First-principles data

PBE+D3(BJ) predicts that a vanadium atom occupying a tungsten lattice site in hexagonal tungsten(IV) sulfide (1-in-8 doping, with +4.5% equibiaxial strain parallel to (0001)) has a lattice constant a of 3.296 angstrom, a c-axis lattice parameter of 11.85 angstrom, an average of the 6 shortest interatomic distances from the doping site of 2.395 angstrom and a ΔV_atom/V_atom of -0.944 %. rVV10 predicts that a Se_{Te} center in WZrS2Te2 in P-6m2 (1/8 substitution) has a lattice constant a of 3.582 angstrom, a c-axis lattice parameter of 13.08 angstrom, an average of the 3 shortest interatomic distances from the doping site of 2.586 angstrom and a ΔV_atom/V_atom of -1.141 %. GGA-PBEsol predicts that Ga substituting for Cd (site 2 of 3) in MgCd3Te4 in R3m (1 in 12) has a lattice constant a of 4.589 angstrom, a c-axis lattice parameter of 44.72 angstrom, an average of the 4 shortest interatomic distances from the doping site of 2.764 angstrom and a ΔV_atom/V_atom of 0.039 %. LDA gives α-quartz SiO2 in P3221 a lattice constant a of 4.866 angstrom and a c-axis lattice parameter of 5.365 angstrom. Measurements on it find a = 4.913, c = 5.404 Å (quartz (low, below 573 C)). GGA-PBE predicts that a Se_{P} center (site 1 of 2) in dimanganese phosphide in P-62m (Se doping level: 11.1%) has a lattice constant a of 6.126 angstrom, a c-axis lattice parameter of 3.284 angstrom, an average of the 9 shortest interatomic distances from the doping site of 2.515 angstrom and a ΔV_atom/V_atom of 1.817 %. GGA-PBE predicts that InGa5P5As in P3m1 has a lattice constant a of 3.974 angstrom and a c-axis lattice parameter of 19.51 angstrom. GGA-PBE gives GeSi5 in P3m1 a lattice constant a of 3.898 angstrom, a c-axis lattice parameter of 9.543 angstrom, a crystallographic density Dx of 2.817 g/cm3, an average nearest-neighbor distance ⟨dNN⟩ of 2.375 angstrom and a minimum interatomic distance excluding H atoms of 2.363 angstrom. GGA-PBE predicts that KAgGeF6 in F-43m has a lattice constant a of 8.582 angstrom.